Computed values

HfTi2O6 (P-31m) | r2SCAN | lowest q = 0 optical phonon frequency ν_opt (minus sign if imaginary) -38.84 cm^-1 | orientationally averaged electronic relative permittivity εr,∞ 5.753 | directionally averaged long-wavelength refractive index 2.398 | ne − no -0.215
Ge1 Rb2 Se4 Zn1 (No. 121) | LDA | cell volume per atom 25.9 Å³ per atom
Hg3ZnS3Te (R3m) | Stillinger-Weber (force field) | cell volume per atom 25.7 Å³ per atom
ZrNbMoCu (F-43m) | r2SCAN | density of states N(E) averaged over approximately EF ± 0.2 eV 0.851 states/eV per atom | average Fermi velocity 3.913 10⁵ m/s | Drude ħω_p (rms average over x, y and z) 4.781 eV | product of resistivity and electron mean free path, averaged over directions 9.364 10⁻¹⁶ Ω m²
C1 Li1 Sc1 (No. 216), +2% [111] uniaxial strain | PBEsol on HSE06 bands+SOC | electron mobility averaged over all directions at 300 K 252.3 cm²/(V s) | electron mobility μe in the loading direction at T = 300 K 261.6 cm²/(V s) | μn (⊥ stress, avg., 300 K) 247.6 cm²/(V s) | directionally averaged hole mobility at 300 K 65.08 cm²/(V s) | hole mobility along the stress direction at 300 K 27.09 cm²/(V s) | 300 K mobility of holes averaged over directions perpendicular to the stress 84.08 cm²/(V s)
As1 Ni1 Pd1 (No. 189) | optPBE-vdW | cell volume per atom 14.4 Å³ per atom
C4 Hf1 Nb1 Ti2 (No. 10) | PBEsol (remark: without LO-TO splitting) | highest-frequency Γ mode without LO–TO splitting 728 cm^-1
Al1 Ge2 O6 Ta1 (No. 166) | PBEsol | bulk modulus K 142 GPa
Hf1 Sn1 Ti1 W1 (No. 99) | HSE06 | calculated bandgap 0.00 eV
O2 Sn1 Sr1 (No. 59) | r2SCAN | enthalpy of formation -2.18 eV/atom
Ba1 Mg1 O1 Po1 (No. 186) | PBEsol | bulk modulus K 41 GPa
MoSi2-type Ti2Pd (No. 139) | PBEsol | enthalpy of formation -0.46 eV/atom
pyrochlore Lu2Ti2O7 (Fd-3m), -0.5% biaxial strain in the (001) plane | PBEsol | calculated minimum direct energy gap 2.596 eV
In3 Na3 S5 Se1 (No. 157) | PBEsol (remark: without LO-TO splitting) | highest-frequency Γ mode without LO–TO splitting 275 cm^-1
NbVF6 (I4/mmm) | r2SCAN | bulk modulus K 89 GPa
CdZn3S3Te (P3m1), at 0.5 GPa | PBEsol | calculated bandgap 0.18 eV